Computed values

According to transition-state theory on HSE06-D3(BJ)//r2SCAN+rVV10, the reaction CH3* → CH2* + H* (decomposition of an adsorbed fragment; the group's H moves to a surface C atom that is two bonds from its site) at two neighbouring top atoms (C-CH3 and bare C) on otherwise H-covered diamond(111) (0.88 nm² cell) (remark: r2SCAN+rVV10 missed its lab check on barriers) has a decimal log of the per-second rate constant for surmounting the reaction barrier at 700 °C of 7.0, a decimal log of the per-second rate constant for surmounting the reaction barrier at 900 °C of 8.0 and a decimal log of the per-second rate constant for surmounting the reaction barrier at 1100 °C of 8.8.
According to transition-state theory on rev-vdW-DF2//r2SCAN+rVV10, the reaction O-Mg(C5H5)* + NH3 → O-Mg(NH2)* + CpH (co-reactant's ligand exchange; following O-H* + MgCp2 → O-Mg(C5H5)* + CpH; the grafted Mg is bonded to one O and one OH of the surface) on SiO2(101) surface (α-cristobalite) bearing 4.9 OH/nm² as single silanols (surface supercell of 1.63 nm²) (remark: r2SCAN+rVV10 missed its lab check on barriers) has a log k (base 10, s⁻¹) referenced to the adsorbed state, T = 400 °C of 4.4.
At the transition-state theory on rev-vdW-DF2//r2SCAN+rVV10 level, the etch step *Rh + *O → RhO(g) (the Rh is an adatom, and takes O from the terrace) on Rh(111) bearing 1.0 terrace O per nm² (cell area 0.99 nm²) (remark: not checked against measurements; its electronic state is in doubt; r2SCAN+rVV10's magnetism here may be an artefact; the products lie above the transition state) shows a log10 of the rate constant of the barrier-crossing step at 25 °C, with k in s⁻¹ of 7.1, a log10 of the rate constant of the barrier-crossing step at 250 °C, with k in s⁻¹ of 9.6 and a log10 of the rate constant of the barrier-crossing step at 600 °C, with k in s⁻¹ of 10.9.
At the transition-state theory on HSE06-D3(BJ)//r2SCAN+rVV10 with a ωB97M-V cluster correction level, the etch step (*Si)GeCl3 → *SiCl + GeCl2(g) (GeCl2 leaving; once the site has reacted with 2 HCl) on Si0.5Ge0.5(100)-(2×1), with one Cl on each dimer atom (at the Ge that starts bonded to Cl at 2.15, Cl at 2.16, Cl at 2.16 and Si at 2.45 Å, whose 2.16 Å bond breaks, whose 2.45 Å bond breaks, 1.22 nm² cell) (remark: r2SCAN+rVV10 missed its lab check on barriers; includes the strain of a crowded layer; one random arrangement of the alloy) shows a log (base 10) of the elementary rate constant for barrier crossing, in 1/s, at a temperature of 25 °C of -3.8, a log (base 10) of the elementary rate constant for barrier crossing, in 1/s, at a temperature of 250 °C of 3.4 and a log (base 10) of the elementary rate constant for barrier crossing, in 1/s, at a temperature of 600 °C of 7.2.
At the transition-state theory on rev-vdW-DF2//r2SCAN+rVV10 level, the reaction Ga(CH3)3(g) → Ga(CH3)2* + CH3* (dissociative adsorption; Ga(CH3)2 goes to the Si rest atom and CH3 to the Si adatom) at an adatom and the nearest rest atom (bare Si and bare Si) on clean Si(111)-2×2 with adatoms (simulation cell of area 1.54 nm²) (remark: r2SCAN+rVV10 missed its lab check on barriers) shows a decadic logarithm of the unimolecular rate constant (s⁻¹) for reaction of the adsorbed complex at 400 °C of 11.4, a decadic logarithm of the unimolecular rate constant (s⁻¹) for reaction of the adsorbed complex at 600 °C of 11.7, a decadic logarithm of the unimolecular rate constant (s⁻¹) for reaction of the adsorbed complex at 800 °C of 11.9 and a decadic logarithm of the unimolecular rate constant (s⁻¹) for reaction of the adsorbed complex at 1000 °C of 12.1.
According to transition-state theory on HSE06-D3(BJ)//r2SCAN+rVV10, the reaction H2O(g) → OH* + H* (dissociative adsorption; OH goes to the Si atom and H to the C atom) at an atom of a step's edge and a top atom bonded to it (bare C and bare Si) on H-covered 4H-SiC(0001) with bilayer steps, apart from the reacting sites (surface supercell of 2.62 nm²) (remark: r2SCAN+rVV10 missed its lab check on barriers) has a log k (base 10, s⁻¹) referenced to the adsorbed state, T = 1100 °C of 12.0, a log k (base 10, s⁻¹) referenced to the adsorbed state, T = 1350 °C of 12.1 and a log k (base 10, s⁻¹) referenced to the adsorbed state, T = 1600 °C of 12.2.
According to transition-state theory on HSE06-D3(BJ)//r2SCAN+rVV10, the reaction N-H* + N-SiCl3* → (N)2SiCl2* + HCl (later ligand exchange; following N-H* + SiCl4 → N-SiCl3* + HCl; the grafted Si is bonded to one NH of the surface) on β-Si3N4(0001) terminated with 6.0 NH2 and 6.0 NH groups per nm² (surface supercell of 1.50 nm²) (remark: r2SCAN+rVV10 missed its lab check on barriers) has a log10 of k in 1/s for the activated step at a temperature of 100 °C of -12.8, a log10 of k in 1/s for the activated step at a temperature of 200 °C of -7.6, a log10 of k in 1/s for the activated step at a temperature of 300 °C of -4.2 and a log10 of k in 1/s for the activated step at a temperature of 400 °C of -1.8.
According to transition-state theory on rev-vdW-DF2//r2SCAN+rVV10, the reaction CH3* + H* → CH4(g) (recombinative desorption) at two neighbouring top atoms (Ga-CH3 and Ga-H) on otherwise hydrogen-terminated GaN(0001) surface with one substitutional indium atom on the nearest same-sublattice top-layer site not bonded to the reaction site (0.75 ML H coverage, 1.05 nm² surface cell) (remark: r2SCAN+rVV10 missed its lab check on barriers) has a log10 of k in 1/s for the activated step at a temperature of 700 °C of 1.1, a log10 of k in 1/s for the activated step at a temperature of 900 °C of 3.1 and a log10 of k in 1/s for the activated step at a temperature of 1100 °C of 4.6.
At the transition-state theory on RPBE//r2SCAN+rVV10 level, the etch step *NH + HCl(g) → Cl (on 1 Zr) + *NH-H (HCl splitting its H-Cl bond; once the site has reacted with 1 HCl) on (100)-oriented ZrN with a clean surface (cell area 1.36 nm²) (remark: not checked against measurements; a barrierless path may exist; its electronic state is in doubt) shows a common logarithm of the elementary-step rate constant in s⁻¹ at 25 °C, referenced to the adsorbed state of 6.9 and a common logarithm of the elementary-step rate constant in s⁻¹ at 250 °C, referenced to the adsorbed state of 9.6.
At the transition-state theory on HSE06-D3(BJ)//r2SCAN+rVV10 level, the etch step *Al + *NH2 + HF(g) + H2O(g) → *Al-F + H2O(g) + NH3(g) (HF turning NH2 into NH3, with H2O as the proton's relay) on AlN(0001) with 75% of the top-layer Al atoms terminated by NH2 and 25% by NH3 (in-plane cell area of 1.00 nm²) (remark: not checked against measurements; the polar slab has an unscreened field) shows a log10 of the rate constant of crossing the barrier in s⁻¹ (from an intermediate, 25 °C) of -15.2, a log10 of the rate constant of crossing the barrier in s⁻¹ (from an intermediate, 250 °C) of -3.3 and a log10 of the rate constant of crossing the barrier in s⁻¹ (from an intermediate, 600 °C) of 3.0.
At the transition-state theory on HSE06-D3(BJ)//r2SCAN+rVV10 level, the reaction SiH2Cl* + H* → SiH2* + HCl(g) (elimination from an adsorbed fragment; the group's Cl leaves with the other site's H) at two bonded surface atoms (Ge-SiH2Cl and Ge-H) on otherwise H-terminated Ge(110) (surface supercell of 1.36 nm²) (remark: not checked against measurements; the products lie above the transition state) shows a log10 of k in 1/s for the activated step at a temperature of 300 °C of -7.0, a log10 of k in 1/s for the activated step at a temperature of 400 °C of -4.1 and a log10 of k in 1/s for the activated step at a temperature of 500 °C of -1.9.
According to transition-state theory on HSE06-D3(BJ)//r2SCAN+rVV10, the reaction SiH2Cl2(g) → SiHCl2* + H* (dissociative adsorption) at the two atoms of one dimer (bare Si and bare Si) on clean Si(001)-(2×1) with a single subsurface Sn dopant atom just under the site (surface supercell of 2.36 nm²) (remark: r2SCAN+rVV10 missed its lab check on barriers) has a log k (base 10, s⁻¹) referenced to the adsorbed state, T = 800 °C of 11.4 and a log k (base 10, s⁻¹) referenced to the adsorbed state, T = 1000 °C of 11.5.
According to transition-state theory on r2SCAN+rVV10, the etch step *Au + *Cl → AuCl(g) (the Au is an adatom, and takes Cl from the terrace) on Au(111) with 0.9 Cl per nm² on its terrace (1.16 nm² cell) (remark: not checked against measurements; a higher saddle may lie on the way; the products lie above the transition state) has a log10 of the rate constant of the barrier-crossing step at 25 °C, with k in s⁻¹ of 11.8, a log10 of the rate constant of the barrier-crossing step at 250 °C, with k in s⁻¹ of 12.1 and a log10 of the rate constant of the barrier-crossing step at 600 °C, with k in s⁻¹ of 12.2.
At the transition-state theory on r2SCAN+rVV10 level, the reaction H* + H* → H2(g) (recombinative desorption) at two neighbouring top atoms (Ga-H and Ga-H) on H-passivated Al0.25Ga0.75N(0001) (0.75 ML H coverage, 1.04 nm² surface cell) (remark: this method missed its lab check on barriers; one random arrangement of the alloy) shows a log10 of k in 1/s for the activated step at a temperature of 700 °C of 1.5, a log10 of k in 1/s for the activated step at a temperature of 900 °C of 3.7 and a log10 of k in 1/s for the activated step at a temperature of 1100 °C of 5.3.
According to transition-state theory on r2SCAN+rVV10, the etch step *Al + *F → AlF(g) (the Al is an adatom, and takes F from the terrace) on Al(111) bearing 0.9 terrace F per nm² (cell area 1.10 nm²) (remark: not checked against measurements; a higher saddle may lie on the way; the products lie above the transition state) has a log10 of the rate constant of the barrier-crossing step at 25 °C, with k in s⁻¹ of 11.6, a log10 of the rate constant of the barrier-crossing step at 250 °C, with k in s⁻¹ of 11.9 and a log10 of the rate constant of the barrier-crossing step at 600 °C, with k in s⁻¹ of 12.1.
According to transition-state theory on ωB97M-V//r2SCAN+rVV10, the reaction OH* + EtSH → SEt* + H2O (surface group's replacement) on hydroxylated anatase TiO2(001) with 4.7 terminal OH/nm² (surface supercell of 1.28 nm²) (remark: not checked against measurements; the barrier may be largely the molecule's release from another site; the products lie above the transition state) has a log k (base 10, s⁻¹) referenced to the adsorbed state, T = 300 °C of 5.0 and a log k (base 10, s⁻¹) referenced to the adsorbed state, T = 400 °C of 6.2.
According to transition-state theory on RPBE//r2SCAN+rVV10, the reaction H* + H* → H2(g) (recombinative desorption) at a threefold atom at the trench's edge and the dimer atom that it bears (Ga-H and As-H) on otherwise pristine GaAs(001)-(2×4)β2 (surface supercell of 2.55 nm²) (remark: r2SCAN+rVV10 missed its lab check on barriers; a higher saddle may lie on the way) has a log10 of k in 1/s for the activated step at a temperature of 400 °C of 3.0, a log10 of k in 1/s for the activated step at a temperature of 550 °C of 4.9 and a log10 of k in 1/s for the activated step at a temperature of 700 °C of 6.2.
According to transition-state theory on rev-vdW-DF2//r2SCAN+rVV10, the reaction O-H* + HfCp(NMe2)3 → O-Hf(C5H5)(NMe2)2* + HNMe2 (first ligand exchange) on hydroxylated monoclinic ZrO2(001), with 7.5 bridging OH per nm² (simulation cell of area 1.07 nm²) (remark: r2SCAN+rVV10 missed its lab check on barriers; crowded by its periodic images) has a decadic logarithm of the unimolecular rate constant (s⁻¹) for reaction of the adsorbed complex at 100 °C of 10.7, a decadic logarithm of the unimolecular rate constant (s⁻¹) for reaction of the adsorbed complex at 200 °C of 10.9, a decadic logarithm of the unimolecular rate constant (s⁻¹) for reaction of the adsorbed complex at 300 °C of 11.1 and a decadic logarithm of the unimolecular rate constant (s⁻¹) for reaction of the adsorbed complex at 400 °C of 11.2.
According to transition-state theory on ωB97M-V//r2SCAN+rVV10, the reaction H* + H* → H2(g) (recombinative desorption) at two neighbouring top atoms (Ga-H and Ga-H) on H-covered GaN(0001), strained by −3.0% in its plane (H on three top atoms in four, 0.99 nm² cell) (remark: r2SCAN+rVV10 missed its lab check on barriers) has a log10 of k in 1/s for the activated step at a temperature of 700 °C of -0.7, a log10 of k in 1/s for the activated step at a temperature of 900 °C of 1.9 and a log10 of k in 1/s for the activated step at a temperature of 1100 °C of 3.7.
According to transition-state theory on RPBE//r2SCAN+rVV10, the reaction H* + H* → H2(g) (recombinative desorption) at neighbouring atoms of two dimers in one row (Si-H and Si-H) on otherwise bare Si(001)-(2×1) with one Ga atom immediately beneath the site (surface supercell of 2.36 nm²) (remark: r2SCAN+rVV10 missed its lab check on barriers; a bare dimer is flat rather than buckled in some state) has a log10 of k in 1/s for the activated step at a temperature of 400 °C of -0.2, a log10 of k in 1/s for the activated step at a temperature of 600 °C of 3.2, a log10 of k in 1/s for the activated step at a temperature of 800 °C of 5.3 and a log10 of k in 1/s for the activated step at a temperature of 1000 °C of 6.7.